Simulation summary

Q: What does DFT-PBEsol give for Mo2Ni2Ge3Si (Pm)?
A: The electronic density of states near the Fermi level (within about 0.2 eV) is 0.610 states/eV per atom.

Q: What does DFT (r2SCAN) give for Fe7Pt (I4/mmm)?
A: The electronic density of states near the Fermi level (within about 0.2 eV) is 0.390 states/eV per atom, the spin polarisation near the Fermi level is -35.14 %, the G_VRH is 79.84 GPa, the E_Hill is 210.7 GPa, the elastic stiffness coefficient c11 is 313.0 GPa and the elastic stiffness coefficient c12 is 107.9 GPa.